First-principles data

r2SCAN predicts that Ni2CuAl4 (R-3m) has a modulus of rigidity of 66.1 GPa, a Young modulus of 171 GPa, a Poisson ratio of 0.30, a calculated density of 5.15 g/cm^3, a bulk modulus of elasticity of 140 GPa and an A_U of 0.99.
r2SCAN gives AlNi2Ge3 (#20) a stiffness matrix element C11 of 255 GPa, a stiffness matrix element C12 of 74.1 GPa, a stiffness matrix element C13 of 83.5 GPa, a stiffness matrix element C22 of 229 GPa, a stiffness matrix element C23 of 74.6 GPa and a stiffness matrix element C33 of 256 GPa.
r2SCAN predicts that SnNi2Y4Ge4 (#12) has a bulk elastic modulus of 93 GPa.
r2SCAN gives ordered IrIn0.5Ga0.5 (#123) an Ir-5d N(E_F) per eV per Ir atom of 0.38, an In-5s N(E_F) per eV per In atom of 0.014, an In-5p N(E_F) per eV per In atom of 0.12, a Ga-4s N(E_F) per eV per Ga atom of 0.016 and a Ga-4p N(E_F) per eV per Ga atom of 0.10.